DFT results

Task: estimate the PET-OMAD-S (machine-learned potential) result for Hf₂TiNbN₄ (Pmn2₁).
Answer: bulk modulus B 258 GPa

Q: What does LAK give for InGaAl₂N₄ (Cm)?
A: The cell volume per atom is 12 Å³ per atom.

Task: estimate the MACE-MPA-0 (machine-learned potential) result for Sr₂WO₅ (Pnma) (biaxially strained by +2% in the (001) plane).
Answer: ΔE vs. the undeformed cell 5.523 meV atom⁻¹ and mean in-plane stress (negative in compression) 2.921 GPa

Task: estimate the MACE-MPA-0 (machine-learned potential) result for SmCo₂Ge₂ (I4/mmm) (under biaxial strain of -2.4% in the (001) plane, other dimensions fixed).
Answer: ΔE vs. the undeformed cell 16.25 meV atom⁻¹ and mean in-plane stress (negative in compression) -7.059 GPa

Task: estimate the GGA-PBEsol result for Ba₂TiSnO₆ (Fm3̄m) (under biaxial strain of +2.4% in the (001) plane, other dimensions fixed).
Answer: lowest q = 0 optical phonon frequency ν_opt (minus sign if imaginary) 104.3 cm⁻¹, average ε∞ 5.428, direction-averaged n(0) 2.330 and double refraction (ne − no) 0.001

Q: What does MACE-MPA-0 (machine-learned potential) give for WAl12 (Im-3)?
A: The cell volume per atom is 17 Å³ per atom.

Task: estimate the SCAN result for lead(II) titanate (Pm3̄m) (at the lattice parameters of PbZrO₃) (remark: doubtful).
Answer: electron band mass 0.83 m_0

Task: estimate the GGA-PBEsol result for MgPbO₂ (Amm2) (biaxially strained by -1% in the (010) plane).
Answer: electron band mass 0.40 m_0

Task: estimate the GGA-PBE result for spinel dicobalt silicate (biaxially strained by -1.5% in the (001) plane) (remark: doubtful).
Answer: (001) out-of-plane strain 1.435 %

Task: estimate the GGA-PBE result for Ba₂Mn₅C₄ (Fmm2).
Answer: unit cell dimension a 5.136 Å, unit-cell parameter b 10.52 Å and c lattice constant 10.59 Å

Task: estimate the SCAN result for TaVW₂ (Pmmm).
Answer: DOS near EF (about ±0.2 eV) 0.864 states/eV per atom and average band velocity magnitude at EF 5.167 10⁵ m/s

Q: What does PBE+D3(BJ) give for zinc tin trioxide (R32)?
A: The reciprocal of the direction-averaged inverse hole effective mass is 1.721 m_0.